Computed values

PBEsol on HSE06 geometries run on amorphous Al₂O₃ on an amorphous In₃GaZn₂O₈ substrate, O vacancy (charge +2; 5.2 Å into the amorphous Al2O3 from the interface; nearest its centre are O at 1.6 Å, Al at 2.0 Å and Al at 2.1 Å) in a stack (remark: atoms' shifts narrowly missed their lab check; one small model of the interface; includes a wider rearrangement of the stack) finished: change in initial-state Al 2p binding energy caused by the defect at one atom 2.4 Å from its centre = 0.49 eV, change in initial-state O 1s binding energy caused by the defect at one atom 2.5 Å from its centre = 0.97 eV, change in initial-state O 1s binding energy caused by the defect at one atom 2.8 Å from its centre = 0.56 eV, defect-induced initial-state O 1s binding-energy shift averaged over 2 atoms 2.9 Å from the defect center = 0.72 eV, change in initial-state O 1s binding energy caused by the defect at one atom 3.1 Å from its centre = 0.60 eV, change in initial-state O 1s binding energy caused by the defect at one atom 3.2 Å from its centre = 0.28 eV
PBEsol on HSE06 geometries run on Al₂O₃ on (001)-oriented Ge, Ge dangling bond (backed by three Ge) with added F (charge 0; 0.1 Å into the amorphous Al2O3 from the interface; nearest its centre are F at 1.0 Å, Ge at 1.0 Å and O at 2.0 Å) in a stack (remark: atoms' shifts narrowly missed their lab check; one small model of the interface; includes a wider rearrangement of the stack) finished: change in initial-state Al 2p binding energy caused by the defect at one atom 3.2 Å from its centre = 0.64 eV, change in initial-state O 1s binding energy caused by the defect at one atom 3.2 Å from its centre = -0.02 eV, initial-state O 1s core-level shift (CLS) in binding energy due to the defect for a single atom at 3.5 Å from its centre (lower in value of 2 inequivalent sites there) = -0.74 eV, initial-state O 1s core-electron binding energy shift (ΔCEBE) induced by the defect on one atom lying 3.5 Å from its centre, the higher in value of 2 classes at that radius = -0.42 eV, change in initial-state Al 2p binding energy caused by the defect at one atom 3.6 Å from its centre = 0.58 eV, change in initial-state Ge 2p binding energy caused by the defect at one atom 3.7 Å from its centre = -0.17 eV